Formula; Symmetry; System; Functional; Density of states within about 0.4 eV of the Fermi energy [states/eV per atom]
YZr5N6; C2/m; neutral Zr vacancy (site 2 of 3), 36-atom cell; SG4; 0.256
AgPt3Sn4Sr2; P-4m2, no. 115; point defect Pd_Pt (4-fold site), on 1 of 12 sublattice sites; HSE06; 0.373
Au6Cu3Ga2; P-1, no. 2; -; HSE06; 0.234
Al3PtRu4Ti2; Cm, no. 8; -; rev-vdW-DF2; 0.373